Simulation summary

r²SCAN with HSE06 band edges predicts that Ti in an interstitial position in monoclinic ZrO2 (P2_1/c, #14) (in the growth that favours it most, with chemical potentials relative to the elements of -0.28 eV for Ti) (remark: a lower state may be missing; an unsure finite-size correction; not checked against measurements) has a formation energy with Fermi level at valence band top (charge +4) of -10.98 eV.
HSE predicts that Pt on Si's site in 4H-SiC (P63mc) (on the 2b site with 4 C neighbours at a mean 1.89 Å, with the pure elements as reservoirs) (remark: a hybrid suits this metal reservoir poorly; not checked against measurements) has a formation energy with Fermi level at valence band top (charge -2) of 9.74 eV.